At the an optimally tuned hybrid (PBE-based) level, Ca₂PI (R3̄m) shows a short-range HFX fraction α_SR (tuned) of 26.5 % and a WF spread Ω for the orbital used to tune the hybrid of 3.05 Å².